Computed values

formula; space group; case; theory; substitution energy [eV]
Y2VO5; C2/c; In substituting for V, 1 in 4; PBEsol; 2.4